With transition-state theory with Eckart tunneling on ωB97M-V//ωB97X-D3(BJ), we obtain for the gas-phase protolysis Ru(C2H5)Cp(CO)2 + PH3 → Ru(PH2)Cp(CO)2 + C2H6 (remark: this method missed its lab check on rates; part of the path wasn't followed, so the barrier may be higher) a base-10 logarithm of the limiting high-pressure rate constant k∞ in cm³ molecule⁻¹ s⁻¹ at 100 °C of -41.4, a base-10 logarithm of the limiting high-pressure rate constant k∞ in cm³ molecule⁻¹ s⁻¹ at 200 °C of -35.5, a base-10 logarithm of the limiting high-pressure rate constant k∞ in cm³ molecule⁻¹ s⁻¹ at 300 °C of -31.6 and a base-10 logarithm of the limiting high-pressure rate constant k∞ in cm³ molecule⁻¹ s⁻¹ at 400 °C of -28.8. With HSE06 hybrid DFT, we obtain for Fe_i migration in rutile SnO2 (P42/mnm) (path: the lowest for long-range travel along one line, charge +3) (remark: the supercell may bias an open shell's anisotropy; not checked against measurements) a lowest eigenvalue of the saddle-point elastic dipole tensor relative to the orientation-averaged ground state (positive for lattice expansion) of 2.5 eV, a ΔP2 (ΔP1 ≤ ΔP2 ≤ ΔP3), principal values of the saddle-point elastic dipole minus the orientation-averaged ground-state dipole, positive = expansive of 2.5 eV and a largest principal value of the saddle-point elastic dipole tensor relative to the orientationally averaged ground-state dipole tensor (positive for lattice expansion) of 2.8 eV. With LAK on r2SCAN geometries, we obtain for a Zn atom (bonded to 4 O; to 5 O without the defect; 2.52 Å from the defect) at interstitial H (charge -1; as a hydroxyl; nearest metals Zn at 2.0 Å, Zn at 2.3 Å, Zn at 2.5 Å, Zn at 2.5 Å and Zn at 2.8 Å) in amorphous In-Zn oxide (In:Zn = 1:5) (remark: such values missed their lab check; a learned potential made the glass; it may ionize in a larger cell; metals trap two of the electrons, and in HSE06 such forms are almost never as stable as charge +1) a ⁶⁷Zn C_Q of 23.2 MHz. With DD-r2SCAN, we obtain for La on Al's site next to a vacancy of O in α-Al2O3 (R-3c) (net spin 0 μB at charge +2 and 1 μB at charge +1, in a metastable form at charge +1) (remark: such values missed their lab check) an emission linewidth at 0 K for electron capture by the +2 charge state of 0.73 eV and an emission linewidth at 0 K for hole capture by the +1 charge state of 0.75 eV. With optB88-vdW//rev-vdW-DF2, we obtain for the reaction Ir(hfac)(CO)2(g) + 8 O3(g) + 5/2 H2(g) → Ir(s) + 5 CO2(g) + 2 CO(g) + 8 O2(g) + 6 HF(g) (hfac: hexafluoroacetylacetonate) (remark: this method missed its lab check, putting depositions too far uphill) a ZPE-uncorrected reaction energy (electronic energies only) of -28.98 eV, a free energy of reaction, ΔGr, at 200 °C and a partial pressure of 1 bar for each gas of -35.60 eV, a free energy of reaction, ΔGr, at 300 °C and a partial pressure of 1 bar for each gas of -37.02 eV and a free energy of reaction, ΔGr, at 400 °C and a partial pressure of 1 bar for each gas of -38.42 eV. With r2SCAN with semicore states, we obtain for an In atom (bonded to 5 O at 2.08 to 2.18 Å) in a-InZnO (In:Zn = 1:1) (melt-quench model no. 6, without defects) (remark: such values missed their lab check, which had only other elements; a learned potential made the glass) a ¹¹⁵In nuclear quadrupole coupling constant (C_Q) of 323 MHz. Calculations on the transition state for diffusion of N into the Al-terminated θ-CuAl2(001) surface (N overlayer of 9.6 nm⁻² (7/cell), least-bound adatom between its lowest-energy sites at depth ≤ 2.15 Å and at 2.15–5 Å, the rest remaining on the surface) with rev-vdW-DF2 (remark: the layer reconstructs the surface, and other reconstructions may be lower; a whole plane shifted sideways, so it may depend on the slab's size; the saddle leads to a state with another adatom moved) yield a N vibrational frequency (lower of two transverse modes, frozen lattice) of 409 cm⁻¹ and a N vib. freq. (fixed host, higher of 2 modes ⊥ to path) of 689 cm⁻¹. With r2SCAN meta-GGA, we obtain for a Ga atom (bonded to 4 O and 1 H; to 4 O without the defect; 1.89 Å from the defect) at interstitial H (charge -1; as H on metal; nearest metals In at 1.8 Å, Ga at 1.9 Å, Ga at 2.6 Å, In at 2.7 Å and Ga at 3.2 Å) in a-InGaO (In:Ga = 1:2) (remark: not checked against measurements; a learned potential made the glass; usually not the lowest form at this charge; without the cell's charged background, about 0.2 eV higher per unit of positive charge; with the core hole its sign may differ) a Ga 1s binding energy shift without final-state effects, relative to the Ga average in the defect-free film of 0.07 eV and an initial-state contribution to the Ga 1s binding energy shift, referenced to the same atom with no defect present of -0.07 eV. With PBEsol + Landauer transport, we obtain for the Zn-decorated Σ3(110) twist GB in bcc-Mo (solute in place of Mo, solute density per area 1.19 nm⁻²) (remark: the same calculation in r2SCAN missed its lab check on pure metals' clean boundaries; may not be converged) a change in specific resistance relative to the clean grain boundary of 0.090 fΩ m², a resistance–area product (RA) of 0.831 fΩ m², a mean reflection coefficient for electrons of 49.9 % and a Landauer conductance per unit area of 0.6000 ×10¹⁵ S/m². With r2SCAN meta-GGA, we obtain for an O atom (bonded to 1 In and 3 Zn; 2.96 Å from the defect) at an O vacancy holding one H (charge +1; as H on metal; the missing O was bonded to 4 Zn; nearest metals Zn at 1.9 Å, Zn at 2.0 Å, Zn at 2.1 Å, Zn at 2.7 Å and Zn at 3.4 Å) in a-InZnO (In:Zn = 1:3) (remark: not checked against measurements; a learned potential made the glass; without the cell's charged background, about 0.2 eV higher per unit of positive charge; with the core hole its sign may differ) an O 1s binding energy shift without final-state effects, relative to the O average in the defect-free film of 0.59 eV and an initial-state contribution to the O 1s binding energy shift, referenced to the same atom with no defect present of 0.15 eV. With PBEsol on r2SCAN geometries, we obtain for chromium substituting for scandium in cubic ScAl (Pm-3m) (element-rich limits at μi = μi(pure element) or where a vacancy formation energy reaches zero, other compounds neglected) (remark: not checked against measurements) a Cr impurity formation energy in the Sc-rich limit, referenced to bulk Cr of 1.66 eV and a Cr impurity formation energy in the Al-rich limit, referenced to bulk Cr of 0.72 eV. With binary-encounter-Bethe (BEB) theory on G0W0 levels//ωB97X-D3(BJ), we obtain for gaseous La(SH) (name: (sulfanyl)lanthanum) (remark: not checked against measurements; spin-contaminated) a maximum total electron-impact ionization cross section of 13.3 Å² and an electron energy at the peak of the ionisation cross section of 46 eV. With HSE06 hybrid DFT, we obtain for an O atom (bonded to 3 Hf at 2.00 to 2.21 Å; 3.5 Å from the defect's centre; 4.4 Å into the amorphous Hf0.5Zr0.5O2 from the interface) at interstitial H (charge -1; 3.0 Å into the amorphous Hf0.5Zr0.5O2 from the interface) in a stack of a-Hf0.5Zr0.5O2/a-SiO2 stack (remark: one small model of the interface) an IAO-derived net atomic charge q(O) in the ground state of -0.74 e. With ωB97M-V//ωB97X-D3(BJ), we obtain for the reactant complex of the gas-phase protolysis Ru(acac)3 + HCl → Ru(acac)2Cl + Hacac (doublet; Hacac: acetylacetone (enol), acac: acetylacetonate) (remark: not checked against measurements) an enthalpy minus the summed enthalpies of the isolated reactants, all at 298 K of -34.5 kJ mol⁻¹. With PBE0-D3(BJ)/SMD//B3LYP-D4 with no outer waters and a literature proton hydration energy, we obtain for the reaction [Fe(C4H5O6)(H2O)4]⁺ ⇌ [Fe(C4H4O6)(H2O)3] + H2O + H⁺ in aqueous solution (ligand, in any protonation state: L-tartrate) (remark: the same calculation in ωB97M-V/SMD missed its lab check; the method's mean absolute error on like measurements is 4.1 log units) a −log Ka at 25 °C of 1.5. Calculations on the 16 O atoms (those within 4 Å of the defect) at an O vacancy with one H 2.4 Å away (charge -1; as H on metal; the missing O was bonded to 1 In, 1 Ga and 2 Zn; the metals nearest to the vacant site are In at 1.7 Å, In at 1.9 Å, Ga at 2.5 Å, In at 2.5 Å and In at 3.4 Å) in amorphous In-Ga-Zn oxide (In:Ga:Zn = 3:2:1) with r2SCAN meta-GGA (remark: not checked against measurements; a learned potential made the glass; it may ionize in a larger cell; metals trap two of the electrons, and in HSE06 such forms are almost never as stable as charge +1; without the cell's charged background, about 0.2 eV higher per unit of positive charge) yield an average initial-state O 1s core-level binding energy shift relative to the same atoms in the defect-free structure of -0.09 eV. Calculations on the dissociative attachment process e + C2F5CH2OH → F⁻ + CF3CFCH2OH in the gas phase (parent molecule: 2,2,3,3,3-pentafluoro-1-propanol) with CCSD(T)//ωB97X-D3(BJ) (remark: not checked against measurements) yield an Eth (thermochemical, 0 K) of 1.73 eV. Calculations on the gas-phase dissociative electron attachment e⁻ + La(NMe2)2(OH) → La(NMe2)2 + OH⁻ with ωB97M-V//ωB97X-D3(BJ) (remark: not checked against measurements) yield an Eth (thermochemical, 0 K) of 3.57 eV. With ωB97M-V/SMD//B3LYP-D4 with 12 explicit outer waters plus a DLPNO-CCSD(T) correction found without them, we obtain for the aqueous equilibrium [Hf(HPO4)(H2O)6]²⁺ ⇌ [Hf(HPO4)(OH)(H2O)4]⁺ + H2O + H⁺ (ligand, in any protonation state: phosphate) (remark: the same calculation in ωB97M-V/SMD missed its lab check; the method's mean absolute error on like measurements is 1.9 log units) a −log Ka at 25 °C of 0.2. Calculations on dissolved V in cubic RhAl (Pm-3m) (element-rich limits at μi = μi(pure element) or where a vacancy formation energy reaches zero, other compounds neglected) with optB86b-vdW on r2SCAN geometries (remark: the same calculation in r2SCAN missed its lab check) yield an equilibrium Ea for Al-vacancy-assisted diffusion from the ground-state site, Rh-rich of 2.68 eV and an Al-rich equilibrium activation enthalpy of diffusion via V_Al, with its most stable site as the zero of energy of 5.73 eV. Calculations on the gas-phase proton-transfer reaction WOF4 + CH3SH → WO(CH3S)F3 + HF with transition-state theory with Eckart tunneling on r2SCAN-D4//ωB97X-D3(BJ) (remark: the same calculation in ωB97M-V missed its lab check on rates) yield a base-10 logarithm of the limiting high-pressure rate constant k∞ in cm³ molecule⁻¹ s⁻¹ at 100 °C of -18.7, a base-10 logarithm of the limiting high-pressure rate constant k∞ in cm³ molecule⁻¹ s⁻¹ at 200 °C of -17.7, a base-10 logarithm of the limiting high-pressure rate constant k∞ in cm³ molecule⁻¹ s⁻¹ at 300 °C of -17.1 and a base-10 logarithm of the limiting high-pressure rate constant k∞ in cm³ molecule⁻¹ s⁻¹ at 400 °C of -16.5. With LC-ωPBE-D3(BJ)/SMD//B3LYP-D4, we obtain for Si–Si bond oxidation by H2O2 in water (SiF3-Si(GeH3)3 cluster model of SiGe) (microsolvated by 3 additional H2O, c(etchant) = 1 mol/L, oxidation in multiple steps) (remark: this method missed its lab check) an activation free energy at 25 °C (largest rise from the reactants or any earlier minimum) of 87.7 kJ mol⁻¹ and a log₁₀(k_TST/s⁻¹) per bond (25 °C, [etchant] = 1 M) of -2.6. With rev-vdW-DF2, we obtain for gaseous ZnC10H15 in the saturated vapor over solid Zn2(C5Me5)2 (2 formula units per primitive cell of the P-1 molecular crystal) (remark: this method missed its lab check on differences between like compounds; melting and decomposition are ignored; this method overstates metal-organics' vapor pressures, on average over tenfold; a very soft mode may overstate the entropy and pressure; this functional's sublimation energies depend on the pseudopotentials) a mole fraction at the temperature giving a vapor pressure of 1 Torr of 8.9e-12. With r2SCAN meta-GGA, we obtain for a Zn atom (neighbours O at 1.93, 1.93, 2.07, 2.09 and 2.26 Å; nearest metal Ga at 2.93 Å; 2.7 Å from the defect) at interstitial H (charge +1; as a hydroxyl; nearest metals In at 2.6 Å, Zn at 2.7 Å, In at 2.8 Å, Zn at 2.9 Å and In at 3.0 Å) in amorphous In-Ga-Zn-O (In:Ga:Zn = 1:2:1) (remark: not checked against measurements; a learned potential made the glass; without the cell's charged background, about 0.2 eV higher per unit of positive charge; with the core hole its sign may differ) a Zn 1s binding energy shift without final-state effects, relative to the Zn average in the defect-free film of -0.28 eV and an initial-state contribution to the Zn 1s binding energy shift, referenced to the same atom with no defect present of 0.45 eV. Calculations on a surface Zn atom (bonded to 4 O; 1.1 Å below the adsorbate-free surface's top heavy atom) beside the adsorbed product of the step OH* + tBuOH → OtBu* + H2O on (0001) face of wurtzite-structure ZnO after hydroxylation, carrying 5.6 OH bridges per nm² (adsorbed at an areal density of 0.92/nm²) with r2SCAN+rVV10 (remark: the slab has an unscreened polarization field; the product may have lower forms) yield a minimum bond distance r_min(Zn–O) of 1.97 Å and a d_max(Zn–O) of 2.19 Å. Calculations on an ordered monolayer of the phosphonic acid C8H19O3P (R-PO(OH)2 → RPO3H* + ½ H2, R = octyl) on clean RuAl(110) surface (areal density 3.99 nm⁻², 1-molecule supercell) with optB88-vdW on rev-vdW-DF2 geometries (remark: not checked against measurements; r2SCAN+rVV10's magnetism here may be an artefact) yield a per-molecule reaction energy ΔEr (from the uncoated surface and gaseous reactant, ΔEr < 0 favorable) of -2.92 eV. Calculations on [Au(CH2N5)(OH)]- (solvent: water) (linear, singlet, ligand bound by 1 ring N; ligand, in any protonation state: 5-aminotetrazolate) with ωB97M-V/SMD//B3LYP-D4 with 12 explicit outer waters yield a Σq_IAO(outer H2O) of -0.43 e. Calculations on an N atom (bonded to 2 C, and to Si of the surface) of intact adsorbed 1,2,4-triazole on a-SiO2 (4.1 F/nm²) (adsorbed at an areal density of 0.69/nm²) with r2SCAN ΔSCF on r2SCAN+rVV10 geometries (remark: its lab check passed, but had no case like this; one small patch, and a learned potential made the glass; the surface is metastable, as it has a lower form) yield a N 1s core ionization energy (relative to the vacuum level of the surface with no adsorbate, calibrated using one experimental peak) of 406.47 eV. With LAK on r2SCAN geometries, we obtain for an O atom (bonded to 3 In at 2.07 to 2.24 Å) in amorphous In-Ga oxide (In:Ga = 2:1) (defect-free, quenched sample 5) (remark: such values missed their lab check; a learned potential made the glass; the sign means little, as η is near 1) a ¹⁷O NMR quadrupolar coupling parameter C_Q of -4.77 MHz. Calculations on zirconium substituting for aluminum adjacent to oxygen substituting for nitrogen in 2H-AlN (charge -1, spin 1/2, about Cs symmetry, nucleus: Al with 4 N at 1.87 to 1.89 Å, 2.95 Å from the atom with the most spin, mean of 2 alike) with HSE06 hybrid DFT (remark: the isotropic part lacks core polarization) yield a smallest-magnitude principal component of A(²⁷Al) of 5.14 MHz, an intermediate-magnitude principal value of the ²⁷Al hyperfine tensor of 5.52 MHz and a largest-magnitude principal component of A(²⁷Al) of 8.29 MHz. Calculations on the reaction AlH3Cl* + ZrCl3* → ZrHCl3* + AlH2Cl* on Al-terminated D023-ZrAl3(110) with harmonic transition-state theory on RPBE//rev-vdW-DF2 yield a log10 of the forward rate constant in s⁻¹ at 200 °C, per site at unit coverages of 12.8, a log10 of the forward rate constant in s⁻¹ at 300 °C, per site at unit coverages of 12.9, a log10 of the forward rate constant in s⁻¹ at 400 °C, per site at unit coverages of 13.0 and a 300 °C reverse rate constant per site at unit coverages, log10(k/s⁻¹) of 5.5. Calculations on a single Ge adatom on bare β-Mo2N(001) with rev-vdW-DF2 yield a shortest interatomic distance to Mo at the equilibrium adsorption site (lowest in energy) of 2.62 Å, an adsorption height at the most stable site, measured from the clean surface's topmost atom of 1.32 Å, a Bader charge at the most stable site of -0.34 e and an adatom spin moment magnitude (Hirshfeld) at the preferred adsorption site of 0.00 Bohr magnetons.